DFT results

We ran r2SCAN meta-GGA on Sn2Ge (P42/ncm, no. 138) and found that its magnetic moment is 0.00 μB per atom. We ran r2SCAN meta-GGA on Mg3N2 (11-20) (R3m, no. 160) and found that its E_vac − E_VBM is 4.13 eV. We ran a thermal average over PBEsol's bands (fitted to HSE06's, with spin-orbit coupling) on BiHgBaNa (F-43m, no. 216) (carriers: holes) and found that its hole conductivity effective mass (HSE06 bands) is 0.210 m₀. When CoAlB2O6 (P2/c, no. 13) is calculated with DD-r2SCANH, the excess of the smallest direct bandgap over the fundamental bandgap at the DD-r2SCANH level is 0.03 eV. We ran r2SCAN+D4 on Lu3C2 (P-3m1) and found that its formation enthalpy is -0.52 eV per atom. When PtRh2Ba8 (C2/m, no. 12) is calculated with r2SCAN+rVV10, the elastic shear modulus is 5 GPa and the Young's modulus of elasticity is 14 GPa. We ran DFT (PBEsol) on Sc3SiSe2 (Immm, no. 71) and found that its formation enthalpy is -1.43 eV per atom. We ran ensemble Monte Carlo (on r2SCAN's valleys corrected by HSE06) on beta-Si3N4 (P63/m, no. 176) (bands: hse06, direction: fastest, kelvin: 600, field: 100, length: 50) and found that its electron peak velocity v_peak at 600 K is 1.56 10⁷ cm/s, its field strength at which the electron drift velocity rises to 90% of its maximum (T = 600 K) is 300 kV/cm, its 600 K electron velocity roll-off from the peak field Ep to 2E_p is 8 %, its electron vd at 100 kV/cm, 600 K is 0.72 10⁷ cm/s, its mean electron energy ⟨E⟩ (F = 100 kV/cm, T = 600 K) is 0.102 eV and its mean electron velocity over the first 50 nm of travel (E = 100 kV/cm, T = 600 K) is 0.69 10⁷ cm/s. When OsMo2Te4 (P-1) (temperature: 600, bands: hse06, carriers: electrons, doping: 19) is calculated with AMSET without the carriers' screening of phonons (r2SCAN's bands fitted to HSE06's, with spin-orbit coupling), the S (AMSET, ne = 10¹⁹ cm⁻³, T = 600 K) is -388 μV/K, the maximum n-type power factor at 600 K (AMSET) is 32.0 μW/(cm K²), the maximum n-type power factor along the best axis at 600 K (AMSET) is 39.4 μW/(cm K²), the ratio of the maximum n-type power factor along the best axis to the worst-axis power factor at the same carrier concentration (AMSET, 600 K) is 2.0 and the peak n-type ZT at 600 K with an assumed lattice thermal conductivity is 1.35. We ran HSE06 hybrid DFT on HgSi32C32 (P-3m1, no. 164) and found that its computed electronic band gap is 0.33 eV. When Ti2ScNaO6 (P312, no. 149) is calculated with PBE0, the computed Eg (direct) is 5.59 eV and the volumetric mass density is 3.10 g/cc. We ran r2SCAN+rVV10 on MgAg2O4 (I41/a, no. 88) and found that its formation enthalpy is -0.92 eV per atom. We ran r2SCAN+U on In16Mn7CdO32 (Cm, no. 8) and found that its volumetric mass density is 6.34 g/cc and its decomposition energy (negative if stable) is 12 meV per atom. When W3TiP4 (P-6m2, no. 187) is calculated with r2SCAN meta-GGA, the volumetric mass density is 10.29 g/cc, the cohesive energy per atom is 5.94 eV per atom and the total density of states (TDOS) at EF is 0.324 per eV per atom. We ran r2SCAN+rVV10 on In2AgCsTe4 (P3121, no. 152) and found that its κph,a (300 K, r2SCAN BTE) is 0.63 W/m·K, its lattice contribution to the thermal conductivity along b at room temperature (Boltzmann transport, r2SCAN meta-GGA) is 0.63 W/m·K, its lattice thermal conductivity along [001] at room temperature obtained by solving the BTE with r2SCAN force constants is 0.57 W/m·K, its Λ50 at room temperature (phonon BTE, r2SCAN) is 37.0 nm, its lattice contribution to the thermal conductivity at room temperature (directional average, single isotope per element, r2SCAN + BTE) is 0.61 W/m·K and its relative weight of four-phonon processes in the scattering of heat-conducting phonons at room temperature (r2SCAN Boltzmann transport) is 9.9 %. We ran r2SCAN+rVV10 on Ag2CuVO4 (P1) and found that its mean refractive index change per unit pressure is 17.11 10⁻³ per GPa, its maximum stress-optic constant C is 36.2 per TPa, its highest AO figure of merit for longitudinal acoustic waves is 35.08 10⁻¹⁵ s³/kg and its maximum Brillouin figure of merit n⁷p²/(ρv) is 1650.4 10⁻⁹ m² s/kg. When AuZnCsTe2 (Cmme, no. 67) is calculated with r2SCAN meta-GGA, the optical dielectric constant calculated with r2SCAN is 5.73. We ran r2SCAN meta-GGA on CuLi2Sb (P63/mmc, no. 194) and found that its cell volume per atom is 18.1 Å^3/atom. When SnPbLi2Te3 (R-3m, no. 166) is calculated with r2SCAN+rVV10, the volumetric mass density is 5.97 g/cc, the decomposition energy (negative if stable) is 15 meV per atom and the cohesive energy per atom is 3.19 eV per atom. We ran r2SCAN meta-GGA on Zr3Sc2N6 (C2/m, no. 12) and found that its volumetric mass density is 5.28 g/cc, its decomposition energy (negative if stable) is 52 meV per atom and its cohesive energy per atom is 6.79 eV per atom. We ran r2SCAN meta-GGA on chalcopyrite AlGaN2 and found that its volumetric mass density is 4.75 g/cc, its decomposition energy (negative if stable) is 14 meV per atom and its cohesive energy per atom is 5.13 eV per atom. When hcp Al (P63/mmc, no. 194) is calculated with linear response in r2SCAN, the EPC constant λ is 0.44. Measurements on Al (Fm-3m) find an electron–phonon coupling constant of 0.38 (by McMillan's formula). When Zn4K10Ge4Se3S14 (R3m, no. 160) is calculated with HSE06 hybrid DFT, the magnetic moment is 0.00 μB per atom. When MgHg2ZnTe4 (I-42m) is calculated with HSE06 hybrid DFT, the computed electronic band gap is 1.21 eV. When wurtz-stannite GaCd2AgS4 is calculated with HSE06+D3, the magnetic moment is 0.00 μB per atom. When MgZnAsBr (P-3m1) (temperature: 300) is calculated with Boltzmann equation in r2SCAN+rVV10, the direction-averaged lattice contribution to the thermal conductivity at room temperature from Boltzmann transport theory at the r2SCAN level is 2.02 W/m·K, the mean relative phonon linewidth at room temperature (BTE, r2SCAN) is 5.24 % and the r2SCAN BTE coherent share of κ_lat at room temperature is 11.37 %. We ran r2SCAN meta-GGA on Ga4ZnON4 (P3m1, no. 156) and found that its κph,a (300 K, r2SCAN BTE) is 83.72 W/m·K, its lattice contribution to the thermal conductivity along b at room temperature (Boltzmann transport, r2SCAN meta-GGA) is 83.72 W/m·K, its lattice thermal conductivity along [001] at room temperature obtained by solving the BTE with r2SCAN force constants is 47.01 W/m·K, its Λ50 at room temperature (phonon BTE, r2SCAN) is 191.2 nm, its lattice contribution to the thermal conductivity at room temperature (directional average, single isotope per element, r2SCAN + BTE) is 80.75 W/m·K and its relative weight of four-phonon processes in the scattering of heat-conducting phonons at room temperature (r2SCAN Boltzmann transport) is 5.8 %. We ran GW (G0W0@r2SCAN) on LiSiC2 (I-4m2) and found that its computed electronic band gap is 3.30 eV. When Ga2MgSiAs4 (P2221, no. 17) is calculated with r2SCAN+rVV10, the magnetic moment is 0.00 μB per atom. We ran r2SCAN meta-GGA on HfTi4N5 (I4/m) and found that its magnetic moment is 0.00 μB per atom. We ran r2SCAN+rVV10 on ZrSe2S (P21/m) and found that its K0 is 41 GPa. When AuFeO2 (R-3m, no. 166) is calculated with HSE06, on the structure from r2SCAN+U, of the electrons alone, at long wavelengths, the refractive index n (HSE06) is 2.933 and the HSE06 birefringence is 0.334.